With r2SCAN+D3(BJ)-ATM, we obtain for the (010) facet of vanadium titanium oxide V2Ti2O7 (C2/m) (film thickness 8.6 Å) (remark: doubtful: it includes the strain energy of another functional's geometry) a specific surface energy of 1.30 J/m².
Calculations on the (110) facet of Mg-Sc-Pt compound MgSc5Pt4 (P4/mmm) (film thickness 9.4 Å) with PBEsol yield a specific surface energy of 1.31 J/m².
Calculations on the (110) surface of TiRuCoAl (F-43m) (6.3 Å film) with r2SCAN yield a specific surface energy of 2.75 J/m².
With r2SCAN, we obtain for the (11-20) facet of lithium barium phosphide LiBaP (P63/mmc) (film thickness 4.5 Å) a specific surface energy of 0.58 J/m².
Calculations on the (001) surface of TiTaMo2 (Cmcm) (9.0 Å film) with TM (remark: doubtful: it includes the strain energy of another functional's geometry) yield a specific surface energy of 2.78 J/m².
Calculations on the (100) facet of V-Mo-Ru compound VMoRu (P4/nmm) (film thickness 4.5 Å) with PBEsol yield a specific surface energy of 3.38 J/m².
With PBEsol, we obtain for InSbSnS (11-20) (R3m) (film thickness 4.8 Å) a specific surface energy of 0.33 J/m².
Calculations on In3Se2S2 (110) (C2/m) (film thickness 3.7 Å) with PET-OMat-S (machine-learned potential) yield a specific surface energy of 0.26 J/m².
Calculations on Te (001) (Pm-3m) (film thickness 9.5 Å) with PET-MAD-S 1.6 (machine-learned potential) yield a specific surface energy of 0.11 J/m².
With HSE12, we obtain for the (100) facet of lanthanum cobalt nickel phosphide LaCoNiP2 (I-4m2) (film thickness 5.7 Å) (remark: doubtful: it includes the strain energy of another functional's geometry) a specific surface energy of 1.57 J/m².
In the lab, Ni (Fm-3m) shows a mean surface energy of 1.9 J/m² (solid-vapour, near melting point). Calculations on Ni (10-11) (R-3m) (film thickness 10.5 Å) with SevenNet-l3i5 (machine-learned potential) yield a specific surface energy of 2.06 J/m².
Calculations on the (10-10) surface of RuCoCu (P-3m1) (4.5 Å film) with HSE06 (remark: doubtful: it includes the strain energy of another functional's geometry) yield a specific surface energy of 2.20 J/m².
Calculations on the (001) facet of hafnium boride HfB (Cmcm) (film thickness 8.0 Å) with HISS (remark: doubtful: it includes the strain energy of another functional's geometry) yield a specific surface energy of 3.00 J/m².
With HSE06, we obtain for the (11-20) surface of Sc2BiS (R-3m) (7.6 Å film) (remark: doubtful: it includes the strain energy of another functional's geometry) a specific surface energy of 0.85 J/m².
With PBEsol, we obtain for the (10-10) surface of BaLaTe2 (R-3m) (4.0 Å film) a specific surface energy of 0.76 J/m².
Calculations on the (110) surface of Sc4PdGa3 (P4/mmm) (11.7 Å film) with HSE06 (remark: doubtful: it includes the strain energy of another functional's geometry) yield a specific surface energy of 1.28 J/m².
Calculations on the (11-20) facet of Co-Ni-Ag compound Co3Ni2Ag (P-6m2) (film thickness 7.6 Å) with BEEF-vdW (remark: doubtful: it includes the strain energy of another functional's geometry) yield a specific surface energy of 1.67 J/m².
With HISS+SOC, we obtain for the (11-20) surface of HgAsP (R3m) (5.2 Å film) (remark: doubtful: it includes the strain energy of another functional's geometry) a specific surface energy of 0.34 J/m².
With MACE-MPA-0 (machine-learned potential), we obtain for the (010) surface of alpha-PbO2 (Pbcn) (14.8 Å film) a specific surface energy of 0.82 J/m².
Calculations on the (11-20) facet of Mg-Pd-Cu compound Mg6Pd2Cu (P-3m1) (film thickness 4.6 Å) with optB88-vdW (remark: doubtful: it includes the strain energy of another functional's geometry) yield a specific surface energy of 0.78 J/m².
With r2SCAN, we obtain for the (0001) facet of Ru-Ni compound Ru5Ni2 (R-3m) (film thickness 14.8 Å) a specific surface energy of 2.78 J/m².
Calculations on the (110) facet of zinc oxide ZnO (I4/m) (film thickness 5.8 Å) with HSE06 yield a specific surface energy of 0.51 J/m².
With HISS, we obtain for the (100) facet of Hf-Al compound Hf3Al2 (P42/mnm) (film thickness 7.5 Å) (remark: doubtful: it includes the strain energy of another functional's geometry) a specific surface energy of 2.22 J/m².
Calculations on the (11-20) facet of cadmium mercury sulfide Cd2HgS3 (P3m1) (film thickness 4.1 Å) with PBEsol+D3(BJ) yield a specific surface energy of 0.59 J/m².
Calculations on Zr2PtSi2Ge (100) (Pmn21) (film thickness 8.1 Å) with r2SCAN+SOC (remark: doubtful: it includes the strain energy of another functional's geometry) yield a specific surface energy of 1.59 J/m².
With LDA, we obtain for Cs2IrOCl5 (001) (Cmcm) (film thickness 17.3 Å) (remark: doubtful: it includes the strain energy of another functional's geometry) a specific surface energy of 0.16 J/m².
With HSE06, we obtain for the (11-20) facet of barium vanadium fluoride BaV2F6 (P-31m) (film thickness 5.5 Å) (remark: not the ground state) a specific surface energy of 0.58 J/m².
With HISS, we obtain for B19 MoRh (001) (film thickness 9.6 Å) (remark: doubtful: it includes the strain energy of another functional's geometry) a specific surface energy of 2.49 J/m².
Calculations on the (110) facet of V-Rh-Pt compound V5RhPt4 (P4/mmm) (film thickness 5.7 Å) with HSE06 (remark: doubtful: it includes the strain energy of another functional's geometry) yield a specific surface energy of 2.88 J/m².
Calculations on the (001) facet of lanthanum platinum phosphide La3Pt3P2 (Cmcm) (film thickness 7.7 Å) with PET-OMAD-S (machine-learned potential) yield a specific surface energy of 1.03 J/m².
With HISS+SOC, we obtain for the (11-20) facet of Ba-Ag-Zn compound BaAgZn2 (R-3m) (film thickness 4.5 Å) (remark: doubtful: it includes the strain energy of another functional's geometry) a specific surface energy of 0.64 J/m².
Calculations on the (0001) facet of Mg-Zr compound Mg3Zr4 (P63/m) (film thickness 9.9 Å) with HSE06 (remark: doubtful: it includes the strain energy of another functional's geometry) yield a specific surface energy of 1.34 J/m².